Computed values

At the HSE06-D3(BJ)//r2SCAN+rVV10 level, the reaction Hf(acac)2* + 2 F* → Hf vacancy + HfF2(acac)2(g) at a top Hf atom (originally bonded to 6 F; already out on the surface, 6.3 Å from its lattice site) on fluorinated monoclinic HfO2(-111), with 18.3 F per nm² (in a rebuilt form of the surface, 1.31 nm² cell) (remark: not checked against measurements; the surface has many rebuilt forms, and lower ones may exist; the surface is metastable, as it has a lower form) shows a desorption energy of the etch product of 3.80 eV.
At the LAK ΔSCF on r2SCAN geometries level, a Zn atom (neighbours O at 1.85, 1.90 and 1.95 Å; nearest metal Ga at 2.85 Å; 2.48 Å from the defect) at an O vacancy (charge +2; the missing O was bonded to 2 Ga and 1 Zn; nearest metals Ga at 1.9 Å, Ga at 2.1 Å, Zn at 2.5 Å, Ga at 3.4 Å and Ga at 3.5 Å) in a-Ga-Zn-O (cation ratio Ga:Zn = 2:1) (remark: not checked against measurements; a learned potential made the glass; without the cell's charged background, about 0.2 eV higher per unit of positive charge) shows a core-level Zn 2p binding-energy shift (relative to its element's mean in the defect-free film) of 0.79 eV.
At the r2SCAN+rVV10//rev-vdW-DF2 level, the reaction Ni(CH2CHCH2)(Cp)* → Ni(CH2CHCH)(Cp)* + H* on Si-terminated NiSi2(111) precovered with 15.6 Ni per nm² (periodic surface cell of 1.15 square nanometres) (remark: the same calculation in rev-vdW-DF2 missed its lab check on clean surfaces' barriers; it binds differently on the clean surface) shows an energy of the transition state less that on the clean surface, both relative to the gas of -1.18 eV.
According to PBEsol ΔSCF on r2SCAN+rVV10 geometries, an F atom (bonded to Xe) of intact adsorbed XeF2 on bare, unpassivated (-111) surface of the monoclinic polymorph of HfO2 (at a coverage of 0.76/nm²) (remark: not checked against measurements; at best metastable, as a reacted form is lower; less sure, as electrons probably drifted into a level that the hole pulls down) has a core-level F 1s binding-energy shift (relative to F bonded to Xe in gaseous XeF2) of -0.95 eV.
According to harmonic transition-state theory on RPBE//rev-vdW-DF2, the H2O* + F* → HF* + OH* step on the (111) surface of Pt (remark: a lower minimum than the products' lies just after the saddle; the saddle is mainly another motion than the bond's breaking) has a log10 of the backward rate constant in s⁻¹ (300 °C, per site at unit coverages) of 11.1.
According to harmonic transition-state theory on r2SCAN+rVV10//rev-vdW-DF2, the reaction SiH2Cl2* → SiH2Cl* + Cl* on Si-terminated CoSi2(111) precovered with 2.7 Me-amd per nm² (1.49 nm² cell, Me-amd: N,N'-dimethylacetamidinate) (remark: the same calculation in rev-vdW-DF2 missed its lab check on clean surfaces' barriers; the layer has a lower arrangement that the search missed; the barrier may be too low, as DFT didn't follow the whole path) has a log10 of the forward rate constant in s⁻¹ (200 °C) of 10.1, a log10 of the forward rate constant in s⁻¹ (300 °C) of 10.4 and a log10 of the forward rate constant in s⁻¹ (400 °C) of 10.7.
According to RPBE on r2SCAN+rVV10 geometries, the short-circuited Ru(0001)/Pca2_1-ZrO2(111)/Ru(0001) heterostructure (6 cation planes thick, hcp Ru strained to fit the film, abrupt single-domain model, polarization counted from cubic fluorite, with 1/2 O added for each outermost cation at its top interface) (remark: not checked against measurements) has a difference between the polarities in the two interfaces' mean electron barrier (polarized up minus down) of -0.04 eV and an energy difference between the polarities (polarized up minus down) of -0.50 J/m².
According to r2SCAN+rVV10, a C atom (in a molecule with no bond to the surface; bonded to 3 H and N; one of 4 alike) of intact adsorbed Hf(NEtMe)4 on NH2- and NH-covered beta-phase Si3N4(0001) (6.0 and 6.0 per nm², respectively) (at a coverage of 0.67/nm²) has a shortest bond length C-H of 1.09 Å, a longest bond length C-H of 1.10 Å, a bond length C-N of 1.45 Å and a height above the adsorbate-free surface's top heavy atom of 2.3 Å.